Within LAK, Si on Mo's site in a stack of monoclinic HfO2(010) between Mo(110) electrodes (in the electrode's outer plane at interface 1, at a site bonded to 10 Mo + 1 O, 9.4×10¹³ per cm²) (remark: one site in one model; not checked against measurements) is found to have a formation energy at the electrode's Fermi level (against Si and bcc Mo) of -0.46 eV.
Nb substituting for Al in amorphous Al2O3 sandwiched between Ru(0001) electrodes (interface #1, 2.1 Å from the electrode's outermost atomic layer, first shell of 3 O and 2 Ru, 10.5×10¹³/cm²) was studied in LAK (remark: one site in one model; not checked against measurements), where its formation energy at the electrode's Fermi level (against bcc Nb and fcc Al) equals 1.40 eV.